Simulation summary

SiO2 (P3121), α-quartz structure, in uniaxial strain normal to (11-20), lateral lattice held
functional: DFT (r2SCAN)
interatomic distance of the most elongated Si-O neighbor pair at 27% strain in tension: 1.781 Å
interatomic distance of the most elongated Si-O neighbor pair at 30% strain in tension: 1.829 Å
interatomic distance of the most elongated Si-O neighbor pair at 30.8% strain in tension: 1.890 Å
interatomic distance of the most elongated Si-O neighbor pair at 31.5% strain in tension: 1.986 Å
interatomic distance of the most elongated Si-O neighbor pair at 32.2% strain in tension: 2.089 Å
interatomic distance of the most elongated Si-O neighbor pair at 33% strain in tension: 2.180 Å